DFT results

formula, space group, functional, remark, magnetic moment per atom [μB/atom]
ordered Sn0.5Ge0.5O2, P-42_1m, r2SCAN+rVV10, -, 0.00
Cs24Pr7YSb16O48, P-3m1, r2SCAN, 4f moments left out, 0.00
Ba2CrSbO6, P63/mmc, r2SCAN, -, 0.00
Zr15NiSi16, Cm, r2SCAN, -, 0.00